First-principles data

Crystal, System, Theory, Remark, Result
gas-phase dissociative ionization e⁻ + AlPhCl → AlCl⁺ + Ph + 2 e⁻, -, PBE0-D3(BJ)//ωB97X-D3(BJ), not checked against measurements, thermochemical threshold energy at 0 K 11.11 eV
gas-phase reaction SiEt4 + HF → SiEt3F + C2H6, -, transition-state theory on r2SCAN-D4//PBE0-D3(BJ), not checked against measurements; the barrier from the reactants' complex may be much higher, log10 of the rate per molecule in s⁻¹ under 100 Pa of the co-reactant (200 °C) -11.4; log10 of the rate per molecule in s⁻¹ under 100 Pa of the co-reactant (300 °C) -8.9; log10 of the rate per molecule in s⁻¹ under 100 Pa of the co-reactant (400 °C) -7.1
gaseous SiF2(OEt), name: ethoxodifluorosilicon, ωB97M-V//ωB97X-D3(BJ), not checked against measurements, vertical ionization energy 9.14 eV; adiabatic ionization energy 7.59 eV; vertical electron affinity 1.25 eV; adiabatic electron affinity 2.18 eV; anion vertical detachment energy 3.01 eV
"Br/Ge(100), coverage 9.4 Br nm⁻², adsorbed on the clean p(2×2) buckled-dimer reconstruction", "periodic surface cell, 1.28 nm² in area", r2SCAN+rVV10, "a rebuilt layer, which a real surface needn't reach; from a provisional projection", mean ICOHP of the intact back bonds to Ge before the modification (surface Ge bonded to 1 Br of the added atoms) -4.87 eV; mean ICOHP of the intact back bonds to Ge after the modification (surface Ge bonded to 1 Br of the added atoms) -4.83 eV